Computed values

According to r²SCAN, the Li<sub>Sc</sub> defect in zircon-type O<sub>4</sub>ScV (1/6 substitution) (remark: doubtful) has a net spin moment of the cell of 0.453 μB and a largest spin moment on one atom of 0.192 μB.
According to r2SCAN+rVV10, a Sn atom occupying a P lattice site (SnP) in LaCrP₂O₈ (P3̄) (1-in-6 replacement) has a net spin moment of the cell of 8 μB and a largest spin moment on one atom of 2.260 μB.
At the HSE06 level, Gd substituting for Ag in AgInTe2 (I-42d) (1 in 8) shows a net spin moment of the cell of 7 μB and a largest spin moment on one atom of 6.925 μB.
At the HSE06 level, the Ca<sub>K</sub> defect in Ag<sub>2</sub>AlF<sub>6</sub>K (R-3, rhombohedral) (1/4 substitution) (remark: doubtful) shows a net spin moment of the cell of 0.000 μB and a largest spin moment on one atom of 0.000 μB.
According to HSE06, the Ni<sub>Cr</sub> defect in cubic Cr<sub>2</sub>CuO<sub>4</sub> (25% Ni doping) (remark: doubtful) has a net spin moment of the cell of 8 μB and a largest spin moment on one atom of 2.778 μB.
At the TPSS level, the Ti<sub>Al</sub> defect in Al<sub>2</sub>P<sub>4</sub>Sr<sub>3</sub> (C2/c, monoclinic) (25% Ti doping) shows a net spin moment of the cell of 1 μB and a largest spin moment on one atom of 0.576 μB.
According to AM05, the Ge<sub>Al</sub> defect (site 2 of 2) in defect chalcopyrite Al<sub>2</sub>HgS<sub>4</sub> (1/16 substitution) has a net spin moment of the cell of 0.907 μB and a largest spin moment on one atom of 0.173 μB.
According to PBEsol, the neutral V<sub>Zn</sub> defect (2-fold site) in O<sub>5</sub>SiSnZn (Amm2, orthorhombic) (cell size N<sub>atoms</sub> = 48) (remark: doubtful) has a net spin moment of the cell of 2 μB and a largest spin moment on one atom of 0.257 μB.
At the PBEsol level, the B<sub>C</sub> defect (site 1 of 2) in C<sub>2</sub>LaNaO<sub>6</sub> (Pmc2<sub>1</sub>, orthorhombic) (1/8 substitution) (remark: doubtful: the moment doesn't fit the electron count, so bands are partly filled on this k-mesh) shows a net spin moment of the cell of 0.521 μB and a largest spin moment on one atom of 0.051 μB.
At the PBEsol level, Si substituting for Ga in In3GaAl4P8 (P3m1) (1 in 4) (remark: doubtful) shows a net spin moment of the cell of 0.333 μB and a largest spin moment on one atom of 0.039 μB.
According to AM05, the Nb<sub>V</sub> defect in MgO<sub>3</sub>V (Cmcm, orthorhombic) (1/8 substitution) has a net spin moment of the cell of 8 μB and a largest spin moment on one atom of 1.069 μB.
At the r2SCAN+D3(BJ)-ATM level, the P<sub>O</sub> defect (4-fold site) in fergusonite LuNbO<sub>4</sub> (C2/c, monoclinic) (6.25% P doping) shows a net spin moment of the cell of 1 μB and a largest spin moment on one atom of 0.458 μB.